Calculations on CuZr₂ (C2/m) (under biaxial strain of -2.4% in the (010) plane) with DFT-PBEsol yield a density of states within about 0.2 eV of the Fermi level of 1.012 states/eV per atom, an energy relative to the unstrained cell of 11.30 meV/atom and a mean in-plane stress, positive in tension of -3.971 GPa. Calculations on a sheet of SnCuO₂ (uniaxially strained by +1.6% along a shortest lattice vector) with PW91 (remark: doubtful) yield a density of states within about 0.2 eV of the Fermi level of 0.241 states/eV per atom. With DFT-PBEsol, we obtain for a sheet of TaMoS₂Se₂ a density of states within about 0.2 eV of the Fermi level of 0.415 states/eV per atom. With DFT (LDA), we obtain for Cu₄Al₃ (C2/m) (under biaxial strain of +2% in the (001) plane) a density of states within about 0.2 eV of the Fermi level of 0.269 states/eV per atom. Calculations on VNiSi (F4̄3m) with rSCAN yield a density of states within about 0.2 eV of the Fermi level of 1.140 states/eV per atom, a mean Fermi velocity of 1.467 10⁵ m/s, a spin polarisation near the Fermi level of 94.80 % and a largest spin moment on one atom of 0.907 μB. Calculations on TaVC₂ (P6̄m2) (uniaxial ε_[0001] = +2%, ε⊥ = 0) with DFT-PBE yield a density of states within about 0.2 eV of the Fermi level of 0.505 states/eV per atom, an energy relative to the unstrained cell of 5.564 meV/atom and a uniaxial stress, positive in tension of 9.094 GPa. Calculations on TaNbCN (P4/mmm) with DFT-PBE yield a density of states within about 0.2 eV of the Fermi level of 0.412 states/eV per atom and a mean Fermi velocity of 8.183 10⁵ m/s. With PBE+SOC, we obtain for Sn₆Ge₃Si (R3m) (+1.6% (0001) biaxial strain, out-of-plane dimension fixed) a density of states within about 0.2 eV of the Fermi level of 0.125 states/eV per atom. Calculations on VAlB₄ (Pmmm) with revPBE yield a density of states within about 0.2 eV of the Fermi level of 0.326 states/eV per atom. Calculations on Pt3NiAl4 (R3) (+2.4% biaxial strain in the (0001) plane) with DFT-PBEsol (remark: doubtful) yield a density of states within about 0.2 eV of the Fermi level of 0.205 states/eV per atom. In experiments on unstrained MnSi (B20, P213), the ordered moment is 0.4 μB (for Mn, approximate, low-temperature helical phase). Calculations on B20 MnSi (under biaxial strain of -0.5% in the (001) plane) with DFT-PBEsol yield a density of states within about 0.2 eV of the Fermi level of 0.682 states/eV per atom, a spin polarisation near the Fermi level of -36.25 %, a largest spin moment on one atom of 0.909 μB, an energy relative to the unstrained cell of 0.917 meV/atom and a mean in-plane stress, positive in tension of -2.416 GPa. Calculations on bcc W with rSCAN yield a density of states within about 0.2 eV of the Fermi level of 0.437 states/eV per atom and a mean Fermi velocity of 8.509 10⁵ m/s. Calculations on TaNbVN₃ (P3m1) (uniaxial ε_[0001] = +3%, ε⊥ = 0) with DFT (LDA) (remark: doubtful) yield a density of states within about 0.2 eV of the Fermi level of 0.099 states/eV per atom. Calculations on GaAl₂ (P3̄m1) (under biaxial strain of +1.2% in the (0001) plane) with DFT-r2SCAN yield a density of states within about 0.2 eV of the Fermi level of 0.354 states/eV per atom, a mean Fermi velocity of 14.42 10⁵ m/s, an energy relative to the unstrained cell of 1.787 meV/atom and a mean in-plane stress, positive in tension of 0.711 GPa. With DFT-PBE, we obtain for a sheet of CrTe₂ (uniaxially strained by -0.8% along a shortest lattice vector) a density of states within about 0.2 eV of the Fermi level of 0.578 states/eV per atom, a spin polarisation near the Fermi level of 67.02 % and a largest spin moment on one atom of 2.686 μB. Calculations on beta-LiAl (Fd-3m) (at 7.5 GPa) with DFT (LDA) yield a density of states within about 0.2 eV of the Fermi level of 0.157 states/eV per atom and a mean Fermi velocity of 5.188 10⁵ m/s. Calculations on Li4In2GaAs (R-3m) with DFT-PBEsol (remark: doubtful) yield a density of states within about 0.2 eV of the Fermi level of 0.305 states/eV per atom. Calculations on a sheet of VSeTe with DFT-PBEsol yield a density of states within about 0.2 eV of the Fermi level of 0.417 states/eV per atom, a spin polarisation near the Fermi level of -12.47 % and a largest spin moment on one atom of 0.775 μB. With DFT-PBE, we obtain for HfTi₄C₂N₃ (Imm2) (+2% (001) biaxial strain, out-of-plane dimension fixed) a density of states within about 0.2 eV of the Fermi level of 0.340 states/eV per atom, an energy relative to the unstrained cell of 15.76 meV/atom and a mean in-plane stress, positive in tension of 11.88 GPa. Calculations on CrMnTe2 (Imm2) with DFT-PBE yield a density of states within about 0.2 eV of the Fermi level of 0.544 states/eV per atom, a spin polarisation near the Fermi level of 31.59 % and a largest spin moment on one atom of 3.890 μB. Calculations on LaYPt₄Si₄ (Cmmm) (under uniaxial strain of -0.5% in the [100] direction) with DFT-r2SCAN yield a density of states within about 0.2 eV of the Fermi level of 0.343 states/eV per atom, an energy relative to the unstrained cell of 0.134 meV/atom and a uniaxial stress, positive in tension of -0.282 GPa. In the lab, CrSb (P63/mmc) shows an ordered moment of 2.7 μB (for Cr, 298 K, neutron diffraction). With DFT-r2SCAN, we obtain for NiAs-type CrSb (P6₃/mmc) (ferromagnetic order) a density of states within about 0.2 eV of the Fermi level of 0.470 states/eV per atom, a mean Fermi velocity of 4.412 10⁵ m/s, a spin polarisation near the Fermi level of 75.19 % and a largest spin moment on one atom of 3.375 μB. With vdW-DF, we obtain for Li3RuC4 (Immm) a density of states within about 0.2 eV of the Fermi level of 0.299 states/eV per atom. With optB88-vdW, we obtain for Ru5Ni (P-6m2) (on the lattice of Ru5Rh) a density of states within about 0.2 eV of the Fermi level of 1.014 states/eV per atom.